Simulation summary

Within vdW-DF, ScTaS4 (P2/m) is found to have a calculated minimum direct band gap of 0.317 eV.

Within DFT-HSE06, ordered LiNbSe₁.₅S₀.₅ (P3m1) is found to have a calculated minimum direct band gap of 1.438 eV.